When TiMnTe8 (P422) is calculated with HISS (remark: doubtful: it relaxed to a cell whose proportions differ from the given one's by over 8%), the net magnetization is 0.41 Bohr magnetons per atom.